Calculated properties

When ordered Ba0.5Ca0.5F in No. 166 (+1.6% [11-20] uniaxial strain) is calculated with LDA, the volume is 24.5 Å³/atom.

When BiZn3Sr3As2H3 in No. 146 is calculated with PBEsol+U, the volume is 19.1 Å³/atom.